tetragonal Sn3Cd3Cu2O8 in P4mm by optB88-vdW => net magnetic moment 0.00 μB/atom
tetragonal VPbO3 in P4mm, ↑↓↑↓ spin stacking of (001) planes by DFT-LDA => net magnetic moment 0.00 μB/atom
Cr2SeTe in Amm2, -2.25% biaxial strain in the (100) plane by r²SCAN => net magnetic moment 0.00 μB/atom
cubic CoGa2O4 (cobalt gallate) in Fd-3m, +2% axial strain along [110] at fixed cross-section by revPBE => net magnetic moment 0.00 μB/atom
FeMnTe2, two-dimensional (2D) nanosheet, in-plane uniaxial ε = +1%, ⊥ shortest lattice translation by GGA-PBE => net magnetic moment 0.94 μB/atom
tetragonal VTiO4 in I-4m2, +6.75% [110]/[001] shear strain by DFT-LDA => net magnetic moment 0.15 μB/atom
Ta3Mn3Sb2 in Pmm2, -1.2% biaxial strain in the (010) plane by GGA-PBE => net magnetic moment 0.68 μB/atom
tetragonal Pt2Co3Mn3 in P4mm, +2% (001) biaxial strain, out-of-plane dimension fixed by r²SCAN (remark: not the ground state) => net magnetic moment 2.30 μB/atom
monoclinic Co2Fe in C2/m, under biaxial strain of +3% in the (001) plane by PW91 => net magnetic moment 1.96 μB/atom
hexagonal Mo2CrTi3N6 in P-6, under biaxial strain of +1.5% in the (0001) plane by AM05 => net magnetic moment 0.03 μB/atom
orthorhombic FeRbSiO4 in Pna21 by r²SCAN => net magnetic moment 0.00 μB/atom
trigonal SnVSe4 in P-3m1, uniaxial strain ∥ [11-20]: +1.5% by HSE => net magnetic moment 0.17 μB/atom
cubic CrMgO3 in Pm-3m, using the MgVO3 cell parameters by r²SCAN => net magnetic moment 0.40 μB/atom
rhombohedral Co3Fe3S8 in R-3m, under biaxial strain of +1.5% in the (0001) plane by GGA-PBE => net magnetic moment 0.25 μB/atom
L10 NiFe in P4/mmm, started as Cmmm by GGA-PBEsol => net magnetic moment 1.59 μB/atom; vs experimental value: Fe0.5Ni0.5 (alloy, Fm-3m): saturation moment per atom = 1.56 μB (single crystal, 300 K, disordered, volume magnetization)
tetragonal In2NiO4 in I4/mmm, using the NiY2O4 cell parameters by r²SCAN => net magnetic moment 0.24 μB/atom
orthorhombic NbV2TiO8 in Cmmm, +2.4% (100) biaxial strain, out-of-plane dimension fixed by r²SCAN => net magnetic moment 0.25 μB/atom
tetragonal CaMnAsBi in I4/mmm, under biaxial strain of +1.5% in the (001) plane by GGA-PBE => net magnetic moment 0.00 μB/atom
tetragonal PbFe2BaO6 in P4/mmm, under biaxial strain of -0.8% in the (001) plane by r²SCAN => net magnetic moment 0.78 μB/atom
trigonal SnCdCu2O4 in P-3m1, +1% (10-10) biaxial strain, out-of-plane dimension fixed by GGA-PBEsol (remark: doubtful) => net magnetic moment 0.07 μB/atom
rhombohedral MnCaLi3P3 in R-3 by r²SCAN => net magnetic moment 0.00 μB/atom
rhombohedral BiNiO3 (bismuth nickel oxide) in R3c, under biaxial strain of +4.5% in the (11-20) plane by revPBE => net magnetic moment 0.18 μB/atom
bixbyite divanadium trioxide by WC => net magnetic moment 0.80 μB/atom
NiCdZnO3 in Imm2 by GGA-PBE => net magnetic moment 0.34 μB/atom